Simulation summary

With B3LYP-D4/C-PCM with no outer waters, we obtain for [Cd(C6H5N3)(H2O)5]²⁺(aq) (octahedral, singlet, ligand bound by 1 ring N, protonated at ring N; ligand, in any protonation state: benzotriazole) a highest harmonic vibrational frequency of 3828 cm⁻¹.

Calculations on the [Cu(NH3)4]⁺ cation in water (singlet tetrahedral complex) with B3LYP-D4/C-PCM with no outer waters yield a highest harmonic vibrational frequency of 3568 cm⁻¹.

Calculations on Hf(C6H5O7)(OH)3²⁻ (aq) (distorted octahedral, singlet, ligand bound by 1 alcohol OH and 2 carboxyl O, protonated at coordinated alcohol O; ligand, in any protonation state: citrate) with B3LYP-D4/C-PCM with no outer waters yield a highest harmonic vibrational frequency of 3846 cm⁻¹.

Calculations on [Bi(OH)(H2O)5]²⁺(aq) (pentagonal pyramidal, singlet) with B3LYP-D4/C-PCM with no outer waters yield a highest harmonic vibrational frequency of 3813 cm⁻¹.

Calculations on [Cu(C7H3NO4)(H2O)]− in water (distorted T-shaped, singlet, ligand bound by 1 carboxyl O and 1 ring N; ligand, in any protonation state: dipicolinate) with B3LYP-D4/C-PCM with no outer waters yield a highest harmonic vibrational frequency of 3796 cm⁻¹.

Calculations on the [Cu(NH2OH)2(H2O)]⁺ cation in water (T-shaped, singlet, ligand bound by 2 amine N, protonated at O on N ×2; ligand, in any protonation state: hydroxylamine) with B3LYP-D4/C-PCM with no outer waters yield a highest harmonic vibrational frequency of 3842 cm⁻¹.

Calculations on [Cu(C2H2N3)(H2O)] in aqueous solution (linear, singlet, ligand bound by 1 ring N; ligand, in any protonation state: 1,2,3-triazole) with B3LYP-D4/C-PCM with no outer waters yield a highest harmonic vibrational frequency of 3800 cm⁻¹.

With B3LYP-D4/C-PCM with no outer waters, we obtain for [Ta(C10H12N2O8)(OH)(H2O)] in aqueous solution (square antiprismatic, singlet, ligand bound by 2 amine N and 4 carboxyl O; ligand, in any protonation state: ethylenediaminetetraacetate) a highest harmonic vibrational frequency of 3800 cm⁻¹.

With B3LYP-D4/C-PCM with no outer waters, we obtain for [Ge(C4H4O6)(OH)3(H2O)]− in water (distorted octahedral, singlet, ligand bound by 1 alcohol O and 1 carboxyl O, protonated at alcohol O and carboxyl O; ligand, in any protonation state: L-tartrate) a highest harmonic vibrational frequency of 3837 cm⁻¹.

Calculations on the [Ga(C4H5NO4)(H2O)3]⁺ cation in water (octahedral, singlet, ligand bound by 1 amine N and 2 carboxyl O; ligand, in any protonation state: iminodiacetate) with B3LYP-D4/C-PCM with no outer waters yield a highest harmonic vibrational frequency of 3793 cm⁻¹.

With B3LYP-D4/C-PCM with no outer waters, we obtain for aqueous [Cu(C7H5O2)(H2O)5]⁺ (octahedral, doublet, ligand bound by 1 carboxyl O; ligand, in any protonation state: benzoate) a highest harmonic vibrational frequency of 3843 cm⁻¹.

With B3LYP-D4/C-PCM with no outer waters, we obtain for Ir(OH)6²⁻ (aq) (octahedral, one unpaired electron) a highest harmonic vibrational frequency of 3785 cm⁻¹.

With B3LYP-D4/C-PCM with no outer waters, we obtain for [VO(O2)(OH)2]− in water (roughly square pyramidal, singlet, ligand bound by 2 O; ligand, in any protonation state: peroxide) a highest harmonic vibrational frequency of 3777 cm⁻¹.

With B3LYP-D4/C-PCM with no outer waters, we obtain for [Ni(C2H5O7P2)(H2O)4]− in water (octahedral, triplet, ligand bound by 2 phosphoryl O, protonated at alcohol O and phosphoryl O; ligand, in any protonation state: 1-hydroxyethane-1,1-diphosphonate) a highest harmonic vibrational frequency of 3829 cm⁻¹.

With B3LYP-D4/C-PCM with no outer waters, we obtain for aqueous [Al(H2NSO3)(H2O)5]²⁺ (octahedral, singlet, ligand bound by 1 sulfuryl O; ligand, in any protonation state: sulfamate) a highest harmonic vibrational frequency of 3808 cm⁻¹.

Calculations on [MoF4(OH)(H2O)]− in water (octahedral, spin multiplicity 3) with B3LYP-D4/C-PCM with no outer waters yield a highest harmonic vibrational frequency of 3799 cm⁻¹.

Calculations on aqueous-phase C2H6NO2⁺ (singlet, protonated at O on N, amide N and carbonyl O; ligand, in any protonation state: acetohydroxamate) with B3LYP-D4/C-PCM with no outer waters yield a highest harmonic vibrational frequency of 3666 cm⁻¹.

With B3LYP-D4/C-PCM with no outer waters, we obtain for aqueous [PtCl(OH)5]²⁻ (octahedral, singlet) a highest harmonic vibrational frequency of 3774 cm⁻¹.

Calculations on the [Fe(NO3)(OH)(H2O)4]⁺ cation in water (octahedral, sextet, ligand bound by 1 O; ligand, in any protonation state: nitrate) with B3LYP-D4/C-PCM with no outer waters (remark: a structure keeps a stray imaginary mode) yield a highest harmonic vibrational frequency of 3813 cm⁻¹.

Calculations on the [VO(OH)(H2O)4]⁺ cation in water (distorted octahedron, spin multiplicity 2) with B3LYP-D4/C-PCM with no outer waters yield a highest harmonic vibrational frequency of 3830 cm⁻¹.

Calculations on [HfCl(OH)4(H2O)]− in water (singlet state, octahedral geometry) with B3LYP-D4/C-PCM with no outer waters yield a highest harmonic vibrational frequency of 3845 cm⁻¹.

With B3LYP-D4/C-PCM with no outer waters, we obtain for YF4(OH)(H2O)2²⁻ (aq) (pentagonal bipyramid, 2S+1 = 1) a highest harmonic vibrational frequency of 3826 cm⁻¹.

Calculations on aqueous [CdF4]²⁻ (tetrahedral, singlet) with B3LYP-D4/C-PCM with no outer waters yield a highest harmonic vibrational frequency of 386 cm⁻¹.

Calculations on [CrF(H2O)5]²⁺(aq) (quartet state, octahedral geometry) with B3LYP-D4/C-PCM with no outer waters yield a highest harmonic vibrational frequency of 3797 cm⁻¹.